DFT results

| crystal | symmetry | case | functional | remark | principal ⁴⁷Ti hyperfine value (smallest in size) [MHz] | principal ⁴⁷Ti hyperfine value (middle in size) [MHz] | principal ⁴⁷Ti hyperfine value (largest in size) [MHz] | core-polarization part of the isotropic ⁴⁷Ti hyperfine coupling [MHz] |
|---|---|---|---|---|---|---|---|---|
| HfSiO4 | I41/amd | Al on Si's site next to Ti on Hf's site, charge +1, spin 1, about C1 symmetry, nucleus: Ti with 8 O at 1.94 to 2.35 Å, part of the defect, 4.49 Å from the atom with the most spin | HSE06 | transition-metal guests' couplings missed their lab check; much of the isotropic part may be the PAW potential's error; the orbital term is left out, and may be large | 1.71 | 1.89 | 2.16 | -0.95 |
| rock-salt MgO | - | Sc–Ti defect pair (Sc_Mg–Ti_Mg), charge +1, spin 1, about C2v symmetry, nucleus: Ti with 6 O at 2.13 to 2.16 Å, part of the defect and with the most spin | HSE06 | transition-metal guests' couplings missed their lab check; much of the isotropic part may be the PAW potential's error; the orbital term is left out, and may be large | 24.1 | 41.0 | 42.4 | 47.1 |
| HfO2 | Pca21 | Mg on Hf's site next to Ti on Hf's site, charge -1, spin 1/2, about C1 symmetry, nucleus: Ti with 7 O at 1.78 to 2.52 Å, part of the defect, 3.53 Å from the atom with the most spin | HSE06 | transition-metal guests' couplings missed their lab check; this charge is never the stable one; the electron may be partly the host's own | 0.12 | -0.13 | 0.13 | -0.06 |
| beta-Si3N4 | - | Si–Ti defect pair (Si_N–Ti_Si), charge 0, spin 1/2, on the N site with 3 Si at a mean 1.73 Å, about Cs symmetry, nucleus: Ti with 4 N at 2.15 to 2.52 Å and 1 Si at 2.32 Å, part of the defect and with the most spin | HSE06 | transition-metal guests' couplings missed their lab check; much of the isotropic part may be the PAW potential's error; the orbital term is left out, and may be large | 29.2 | 30.9 | 67.1 | 48.1 |
| tetragonal SrTiO3 | - | Al–F defect pair (Al_Ti–F_O), charge +1, spin 1/2, on the O site with 4 Sr and 2 Ti at a mean 2.49 Å, about C1 symmetry, nucleus: Ti with 6 O at 1.85 to 2.18 Å, 2.18 Å from the atom with the most spin | HSE06 | some of the distortion may be the host's own | 0.48 | 1.17 | 1.37 | -0.44 |